Calculated properties

Calculations on GaAlPAs [R3m, no. 160] (-1% axial strain in the [0001] direction) with PET-MAD-S 1.6+D3(BJ) (machine-learned potential) yield an energy relative to the unstrained structure of 0.907 meV atom⁻¹ and a tension-positive uniaxial stress of -1.392 GPa. Calculations on 3R-AgGaO2 (+1.5% axial strain in the [1-100] direction) with DFT (r2SCAN) yield an energy relative to the unstrained structure of 1.715 meV atom⁻¹ and a tension-positive uniaxial stress of 3.195 GPa. Calculations on delafossite AgAlO2 [R-3m] (+1% biaxial strain in the (0001) plane, other dimensions held) with DFT (LDA) yield an energy relative to the unstrained structure of 2.306 meV atom⁻¹ and an avg. in-plane stress (+ = tension) of 4.000 GPa. With rev-vdW-DF2, we obtain for 3R-MoS2 [R3m] (+1.5% uniaxial strain along [11-20]) an energy relative to the unstrained structure of 2.399 meV atom⁻¹ and a tension-positive uniaxial stress of 2.891 GPa. With DFT (r2SCAN), we obtain for BaSrO4 [Cmmm] (-0.5% biaxial strain in the (100) plane) an energy relative to the unstrained structure of 0.441 meV atom⁻¹ and an avg. in-plane stress (+ = tension) of -0.899 GPa. Calculations on MgZn3Se2Te2 [P3m1, no. 156] ((0001)-plane biaxial strain: -2.4%) with r2SCAN+D3(BJ) yield an energy relative to the unstrained structure of 10.19 meV atom⁻¹ and an avg. in-plane stress (+ = tension) of -2.685 GPa. With MACE-MPA-0 (machine-learned potential), we obtain for HgZn3S2Se2 [Pm, no. 6] (uniaxial [100] strain of +3%, laterally clamped) an energy relative to the unstrained structure of 7.042 meV atom⁻¹ and a tension-positive uniaxial stress of 3.107 GPa. With DFT (LDA), we obtain for orthorhombic tridymite (SiO2) [C2221, no. 20] (-3% axial strain in the [001] direction) an energy relative to the unstrained structure of 2.658 meV atom⁻¹ and a tension-positive uniaxial stress of -1.616 GPa. With r2SCAN+D3(BJ), we obtain for In4SeS3 [Cm, no. 8] ((100)-plane biaxial strain: +0.5%) an energy relative to the unstrained structure of 0.393 meV atom⁻¹ and an avg. in-plane stress (+ = tension) of 0.457 GPa. With optB88-vdW, we obtain for Mg3BN3 [P4/mmm, no. 123] ((001)-plane biaxial strain: +1.6%) an energy relative to the unstrained structure of 4.150 meV atom⁻¹ and an avg. in-plane stress (+ = tension) of 3.794 GPa. Calculations on GeSi3 [P3m1, no. 156] ((0001)-plane biaxial strain: +1.2%) with GFN1-xTB (tight binding) yield an energy relative to the unstrained structure of 3.421 meV atom⁻¹ and an avg. in-plane stress (+ = tension) of 1.998 GPa. Calculations on SnSi3 [Pmma, no. 51] (-2% axial strain in the [001] direction) with GFN1-xTB (tight binding) yield an energy relative to the unstrained structure of 1.693 meV atom⁻¹ and a tension-positive uniaxial stress of -1.217 GPa. With PET-OMat-S (machine-learned potential), we obtain for CoPdGe4 [R-3m] (-3% biaxial strain in the (0001) plane, other dimensions held) (remark: doubtful: it relaxed to a cell whose proportions differ from the given one's by over 8%) an energy relative to the unstrained structure of 24.59 meV atom⁻¹ and an avg. in-plane stress (+ = tension) of -8.167 GPa. Calculations on MgIn2SnAs4 [I-42m, no. 121] ((001)-plane biaxial strain: +0.5%) with DFT (LDA) yield an energy relative to the unstrained structure of 0.268 meV atom⁻¹ and an avg. in-plane stress (+ = tension) of 0.342 GPa. With MACE-MPA-0 (machine-learned potential), we obtain for Ca2MgN2 [C2/m, no. 12] ((001)-plane biaxial strain: +0.5%) an energy relative to the unstrained structure of 0.358 meV atom⁻¹ and an avg. in-plane stress (+ = tension) of 0.654 GPa. Calculations on Ca4TeSeF4 [Cmmm, no. 65] ((001)-plane biaxial strain: +2%) with PET-OMAD-S (machine-learned potential) yield an energy relative to the unstrained structure of 3.731 meV atom⁻¹ and an avg. in-plane stress (+ = tension) of 1.604 GPa. Calculations on LiZrPtIn [F-43m, no. 216] (under biaxial strain of +2% in the (001) plane, other dimensions fixed) with MACE-MPA-0 (machine-learned potential) yield an energy relative to the unstrained structure of 11.66 meV atom⁻¹ and an avg. in-plane stress (+ = tension) of 5.085 GPa. Calculations on ScInN2 [R-3m, no. 166] ((0001)-plane biaxial strain: +0.75%) with PET-OMAD-S (machine-learned potential) yield an energy relative to the unstrained structure of 1.701 meV atom⁻¹ and an avg. in-plane stress (+ = tension) of 3.018 GPa. With r2SCAN+rVV10+SOC, we obtain for Ba2LuPO6 [Fm-3m, no. 225] ((001)-plane biaxial strain: -0.8%) an energy relative to the unstrained structure of 1.689 meV atom⁻¹ and an avg. in-plane stress (+ = tension) of -2.750 GPa. Calculations on In3GaAlN5 [R3m] (-3% biaxial strain in the (10-10) plane) with DFT (PBEsol) yield an energy relative to the unstrained structure of 22.16 meV atom⁻¹ and an avg. in-plane stress (+ = tension) of -8.799 GPa. With DFT (r2SCAN), we obtain for rhombohedral Sb [R-3m] (-1% biaxial strain in the (11-20) plane) an energy relative to the unstrained structure of 1.458 meV atom⁻¹ and an avg. in-plane stress (+ = tension) of -0.754 GPa. With Vashishta (force field), we obtain for wurtzite InP [P63mc] (-0.75% uniaxial strain along [1-100]) an energy relative to the unstrained structure of 0.367 meV atom⁻¹ and a tension-positive uniaxial stress of -0.603 GPa. With GAM, we obtain for stannite Ag2CdSnSe4 ((110)-plane biaxial strain: +4.5%) an energy relative to the unstrained structure of 21.09 meV atom⁻¹ and an avg. in-plane stress (+ = tension) of 2.474 GPa. With DFT (PBEsol), we obtain for KAsF4 [C2, no. 5] ((001)-plane biaxial strain: -0.75%) an energy relative to the unstrained structure of 0.178 meV atom⁻¹ and an avg. in-plane stress (+ = tension) of -0.223 GPa. With r2SCAN+rVV10, we obtain for Sc2GeSb2Te7 [P-3m1, no. 164] ((0001)-plane biaxial strain: +2%) an energy relative to the unstrained structure of 6.170 meV atom⁻¹ and an avg. in-plane stress (+ = tension) of 1.567 GPa. Calculations on Li2MgZnN2 [R3m, no. 160] (under +1.5% shear between [11-20] and [1-100]) with DFT (PBEsol) yield an energy relative to the unstrained structure of 0.603 meV atom⁻¹ and a τ of 1.306 GPa. Calculations on Sr2TaNbF14 [Pm] (-0.75% biaxial strain in the (001) plane) with PET-OMAD-S+D3(BJ) (machine-learned potential) yield an energy relative to the unstrained structure of 0.461 meV atom⁻¹ and an avg. in-plane stress (+ = tension) of -0.792 GPa. Calculations on In4AlN5 [Imm2, no. 44] (+1.2% axial strain in the [010] direction) with SevenNet-l3i5 (machine-learned potential) yield an energy relative to the unstrained structure of 0.981 meV atom⁻¹ and a tension-positive uniaxial stress of 1.754 GPa. Calculations on Cu3Au-type VPt3 (-3% axial strain in the [001] direction) with MEAM (force field) yield an energy relative to the unstrained structure of 8.093 meV atom⁻¹ and a tension-positive uniaxial stress of -7.252 GPa. With r2SCAN+rVV10, we obtain for Ba2Cu2Cd2S5 [C2/m, no. 12] (-2% axial strain in the [001] direction) an energy relative to the unstrained structure of 2.183 meV atom⁻¹ and a tension-positive uniaxial stress of -1.582 GPa. With PET-OMat-S+D3(BJ) (machine-learned potential), we obtain for Al3PAs2 [I-4m2, no. 119] ((110)-plane biaxial strain: +1.6%) an energy relative to the unstrained structure of 3.773 meV atom⁻¹ and an avg. in-plane stress (+ = tension) of 1.722 GPa. Calculations on AlBN2 [R3m, no. 160] ((0001)-plane biaxial strain: +1%) with DFT (r2SCAN) yield an energy relative to the unstrained structure of 2.780 meV atom⁻¹ and an avg. in-plane stress (+ = tension) of 5.782 GPa.